## CsLiPuCl4 (P21/m)
r2SCAN+rVV10 results
energy offset ΔE to the next same-spin valence band: 0.00 eV

## YSc4Al5 intermetallic (No. 123)
r2SCAN results
mean Bader charge on yttrium atoms: 1.29 e
mean Bader charge on scandium atoms: 1.28 e
mean Bader charge on aluminum atoms: -1.29 e

## thulium iron phosphide (Tm2Fe12P7) (No. 174)
r2SCAN results
largest local spin moment inside an atomic sphere, neglecting 4f moments: 2.71 μ_B

## YFe (R-3m)
r2SCAN+rVV10 results
number of 4d electrons per yttrium atom in filled states: 2.1
band center ε_4d − E_F of occupied Y states: -1.61 eV
number of 3d electrons per iron atom in filled states: 6.9
band center ε_3d − E_F of occupied Fe states: -2.04 eV

## K2MnCl2F2 (No. 139)
r2SCAN+U results
critical temperature for antiferromagnetic order: 25 K
mean-field ordering temperature: 61 K
paramagnetic Curie–Weiss temperature: -64 K
total magnon bandwidth W_mag: 6.3 meV
maximum spin wave speed c_max: 2.9 km/s

## SrPrCuSe3 (Pnma)
r2SCAN+rVV10 results
cell volume per atom: 25.6 Å³ per atom

## iron ruthenium oxide (FeRu3O6) (No. 65)
r2SCAN+U results
on-site magnetic moment m_Fe: 3.47 μ_B

## rubidium silver sulfide (RbAg5S3) (No. 190)
r2SCAN results
electron effective mass in the ab plane: 0.21 m0
effective mass of electrons along the crystallographic c axis: 0.17 m0

## Sc4V2Ge3C3 (No. 15)
r2SCAN results
maximum ρλ over the transport axes: 54.2 ×10⁻¹⁶ Ω m²

## cesium cadmium indium arsenide (CsCdInAs2) (No. 12)
r2SCAN+rVV10 results
formation enthalpy: -0.46 eV atom⁻¹

## Sc2Ni3Zn2 intermetallic (No. 166)
r2SCAN results
real permittivity ε′ at 633 nm: 2.9
imaginary part of the dielectric constant at a wavelength of 633 nm: 20

## Rb3CrF6 (Fm-3m)
r2SCAN+U results
density of states effective mass for electrons: 6.3 m0
effective DOS N_c (T = 300 K): 3.9e+20 per cm³
ΔE to next CB (same spin): 0.00 eV
E_CBM(opposite spin) − E_CBM: 0.56 eV
hole eff. mass: 41 m0
density-of-states mass m_d* for holes: 32 m0

## Sc6Ni13Ga4 (Im-3m)
r2SCAN results
minimum nickel–gallium bond distance d_min: 2.41 Å
minimum scandium–nickel bond distance d_min: 2.54 Å

## nickel palladium germanide (NiPdGe) (No. 189)
r2SCAN results
ω_p: 4.02 eV
rms Fermi velocity ⟨v_F²⟩^(1/2): 5.61 ×10⁵ m/s
ρλ: 17.5 ×10⁻¹⁶ Ω m²
smallest principal plasma frequency: 3.84 eV
Drude plasma energy (maximum over directions): 4.34 eV
ρλ product along the best axis: 14.7 ×10⁻¹⁶ Ω m²

## gold tin sulfide (AuSnS2) (No. 166)
r2SCAN+rVV10 results
maximum ρλ over the transport axes: 32.6 ×10⁻¹⁶ Ω m²

## thulium iron germanide (TmFe2Ge2) (No. 139)
r2SCAN results
real permittivity ε′ at 633 nm: -0.84
imaginary part of the dielectric constant at a wavelength of 633 nm: 16